With PET-OMat-S (machine-learned potential), we obtain for WO₃ [#221] (biaxially strained by +0.75% in the (001) plane) a lowest ω_opt(Γ) (< 0 if imaginary) of -72.11 cm^-1.

With HSE06@PBE, we obtain for CdSnO₂ [#99] a calculated band gap of 1.10 eV.